{"formula": "Sn1 U1", "sg": "Pm3̄m", "xc": "HSE03", "density of states N(E) averaged over approximately E_F ± 0.2 eV [states/eV per atom]": 0.886, "spin polarisation of the electronic states near the Fermi level [%]": 50.04, "maximum spin magnetic moment on a single atom [Bohr magnetons]": 2.798}
{"formula": "C3 Hf1 N1 Ta4", "sg": "Cm", "case": "uniaxial strain ∥ [100]: +0.5%", "xc": "TPSS", "density of states N(E) averaged over approximately E_F ± 0.2 eV [states/eV per atom]": 0.430}
{"formula": "Os1 Rh8 Ru1", "sg": "P2/m", "case": "under biaxial strain of -1% in the (100) plane", "xc": "HSE06 hybrid DFT", "remark": "doubtful: the average over energy may be far from the value at the Fermi level itself, and can even change the other way", "density of states N(E) averaged over approximately E_F ± 0.2 eV [states/eV per atom]": 0.833}
{"formula": "Ge1 La2 Pd4 Sb3", "sg": "P4̄m2", "xc": "revTPSS", "remark": "doubtful", "density of states N(E) averaged over approximately E_F ± 0.2 eV [states/eV per atom]": 0.377}
{"formula": "Cd2 Hg1 Sn2 Te5", "sg": "Cm", "xc": "HSE06 hybrid DFT", "density of states N(E) averaged over approximately E_F ± 0.2 eV [states/eV per atom]": 0.211}
{"formula": "Al1 B3 N3 Sb1", "sg": "Pm", "xc": "r2SCAN meta-GGA", "density of states N(E) averaged over approximately E_F ± 0.2 eV [states/eV per atom]": 0.138}
{"formula": "Au1 K2", "sg": "P6/mmm", "xc": "DFT (PBEsol)", "density of states N(E) averaged over approximately E_F ± 0.2 eV [states/eV per atom]": 0.359, "mean Fermi speed [10⁵ m/s]": 6.664, "C11 [GPa]": 18.55, "C12 [GPa]": 21.88, "C13 [GPa]": 4.64, "C33 [GPa]": 26.99}
{"formula": "Ag1 Cu1 In2 Ni2", "sg": "P6̄m2", "xc": "TM", "density of states N(E) averaged over approximately E_F ± 0.2 eV [states/eV per atom]": 0.493}